Formula  Case  Functional  Remark  Result
bare amorphous InGaZnO4  Cl atom (bonded to Si, and to Zn of the surface) of intact adsorbed SiCl4, coverage 0.86 per nm²  r²SCAN ΔSCF on r²SCAN+rVV10 geometries  not checked against measurements; one small patch, and a learned potential made the glass; at best metastable, as a reacted form is lower  core-level Cl 2p3/2 binding-energy shift (relative to Cl bonded to Si in gaseous SiCl4) -1.13 eV; initial-state part of the Cl 2p3/2 shift (relative to Cl bonded to Si in gaseous SiCl4) 0.46 eV; final-state (screening) part of the Cl 2p3/2 shift (relative to Cl bonded to Si in gaseous SiCl4) -1.59 eV
pristine NiSi(010) in the Pnma setting with b as the smallest lattice parameter  Cl atom (in Cl2HSi; bonded to Si, and to Ni of the surface) of reacted SiHCl3 (split into Cl2HSi (on Ni and Si) and Cl (on Si)), surface coverage 0.89 nm⁻²  RPBE ΔSCF on r²SCAN+rVV10 geometries  not checked against measurements; the thin slab distorts; the surface is metastable, as it has a lower form; other products may be lower  core-level Cl 2p3/2 binding-energy shift (relative to Cl bonded to Si in gaseous SiHCl3, after adding the adsorbate-free surface's work function) -2.40 eV
Ru(0001) with a quarter monolayer of atomic oxygen adsorbed at hcp hollows in a (2×2) arrangement  Cl atom (bonded to Si, and to Ru of the surface; Cl-Si 2.20 Å, Cl-surface Ru 2.56 Å) of intact adsorbed Si2Cl6, surface coverage 0.99 nm⁻²  r²SCAN ΔSCF on r²SCAN+rVV10 geometries  not checked against measurements; at best metastable, as a reacted form is lower  core-level Cl 2p3/2 binding-energy shift (relative to Cl bonded to Si in gaseous Si2Cl6, after adding the adsorbate-free surface's work function) -2.20 eV; initial-state part of the Cl 2p3/2 shift (relative to Cl bonded to Si in gaseous Si2Cl6, after adding the adsorbate-free surface's work function) 0.39 eV; final-state (screening) part of the Cl 2p3/2 shift (relative to Cl bonded to Si in gaseous Si2Cl6, after adding the adsorbate-free surface's work function) -2.59 eV
half-monolayer (2×1) phase of O in triply coordinated sites on Mo(110)  Cl atom (in Cl3Hf; bonded to Hf, and to Mo of the surface) of reacted HfCl4 (split into Cl3Hf (on Mo and O) and Cl (on Mo)), surface coverage 0.89 nm⁻²  r²SCAN ΔSCF on r²SCAN+rVV10 geometries  not checked against measurements; other products may be lower  core-level Cl 2p3/2 binding-energy shift (relative to Cl bonded to Hf in gaseous HfCl4, after adding the adsorbate-free surface's work function) -1.99 eV; initial-state part of the Cl 2p3/2 shift (relative to Cl bonded to Hf in gaseous HfCl4, after adding the adsorbate-free surface's work function) 0.52 eV; final-state (screening) part of the Cl 2p3/2 shift (relative to Cl bonded to Hf in gaseous HfCl4, after adding the adsorbate-free surface's work function) -2.51 eV
bare α-Al2O3(0001)  Cl atom (bonded to Si, and to Al of the surface) of intact adsorbed SiHCl3, coverage 0.73 per nm²  r²SCAN ΔSCF on r²SCAN+rVV10 geometries  not checked against measurements; at best metastable, as a reacted form is lower; a bond of the surface opens  core-level Cl 2p3/2 binding-energy shift (relative to Cl bonded to Si in gaseous SiHCl3) -1.66 eV; initial-state part of the Cl 2p3/2 shift (relative to Cl bonded to Si in gaseous SiHCl3) -0.45 eV; final-state (screening) part of the Cl 2p3/2 shift (relative to Cl bonded to Si in gaseous SiHCl3) -1.21 eV
clean Si(100)-p(2×2) with buckled dimers  Cl atom (bonded to Al, and to Si of the surface; one of 2 alike) of intact adsorbed AlMeCl2, surface coverage 0.85 nm⁻²  HSE06 ΔSCF on r²SCAN+rVV10 geometries  not checked against measurements; at best metastable, as a reacted form is lower  core-level Cl 2p3/2 binding-energy shift (relative to Cl bonded to Al in gaseous AlMeCl2) -1.08 eV
bare Cu(111)  Cl atom (bonded to 3 Cu of the surface; one of 2 alike) of the adsorbed product of the step MoO2Cl* → MoO2* + Cl* (earlier: MoO2Cl2 dissociates at its bond to Cl), coverage 1.14 per nm²  r²SCAN ΔSCF on r²SCAN+rVV10 geometries  not checked against measurements; the product may have lower forms  core-level Cl 2p3/2 binding-energy shift (relative to Cl bonded to Mo in gaseous MoO2Cl2, after adding the adsorbate-free surface's work function) -3.42 eV; initial-state part of the Cl 2p3/2 shift (relative to Cl bonded to Mo in gaseous MoO2Cl2, after adding the adsorbate-free surface's work function) -0.62 eV; final-state (screening) part of the Cl 2p3/2 shift (relative to Cl bonded to Mo in gaseous MoO2Cl2, after adding the adsorbate-free surface's work function) -2.80 eV
amorphous SiO2 with 4.1 OH per nm²  Cl atom (in C3H8ClOSi; bonded to Si; accepting an H bond from O) of the adsorbed product of the step O-Si(nPr)Cl2* + H2O → O-Si(nPr)Cl(OH)* + HCl (earlier: Si(nPr)Cl3 binds at O-H and loses Cl as HCl), coverage 0.69 per nm²  HSE06 ΔSCF on r²SCAN+rVV10 geometries  not checked against measurements; one small patch, and a learned potential made the glass; the surface is metastable, as it has a lower form; the product may have lower forms  core-level Cl 2p3/2 binding-energy shift (relative to Cl bonded to Si in gaseous Si(nPr)Cl3) -0.58 eV
bare Ir(111)  Cl atom (bonded to Ta, and to Ir of the surface; one of 4 alike) of intact adsorbed TaCl5, coverage 0.98 per nm²  RPBE ΔSCF on r²SCAN+rVV10 geometries  not checked against measurements  core-level Cl 2p3/2 binding-energy shift (relative to Cl bonded to Ta in gaseous TaCl5, 2.27 Å from its heavy neighbour, after adding the adsorbate-free surface's work function) -2.47 eV
bare, unpassivated (100) MgO  Cl atom (bonded to Mg of the surface; accepting an H bond from O) of reacted HCl (split into Cl (on Mg) and H (on O)), surface coverage 0.71 nm⁻²  HSE06 ΔSCF on r²SCAN+rVV10 geometries  not checked against measurements; other products may be lower  core-level Cl 2p3/2 binding-energy shift (relative to Cl bonded to H in gaseous HCl) -5.43 eV
distorted cubic TaN(100) without adsorbates  Cl atom (bonded to Ta of the surface; one of 4 alike) of reacted SiCl4 (split into Si (on N) and 4 × Cl (on Ta)), surface coverage 0.65 nm⁻²  r²SCAN ΔSCF on r²SCAN+rVV10 geometries  not checked against measurements; the thin slab distorts; the surface is metastable, as it has a lower form; the slab is probably too thin, so it may be 0.4 eV off; other products may be lower  core-level Cl 2p3/2 binding-energy shift (relative to Cl bonded to Si in gaseous SiCl4, after adding the adsorbate-free surface's work function) -4.58 eV; initial-state part of the Cl 2p3/2 shift (relative to Cl bonded to Si in gaseous SiCl4, after adding the adsorbate-free surface's work function) -1.88 eV; final-state (screening) part of the Cl 2p3/2 shift (relative to Cl bonded to Si in gaseous SiCl4, after adding the adsorbate-free surface's work function) -2.70 eV
hydroxylated monoclinic ZrO2(001), with 7.5 bridging OH per nm²  Cl atom (in Cl3Hf; bonded to Hf, and to Zr of the surface; accepting an H bond from O) of the adsorbed product of the step O-H* + HfCl4 → O-HfCl3* + HCl, coverage 0.93 per nm²  PBEsol ΔSCF on r²SCAN+rVV10 geometries  not checked against measurements; the product may have lower forms  core-level Cl 2p3/2 binding-energy shift (relative to Cl bonded to Hf in gaseous HfCl4) -2.14 eV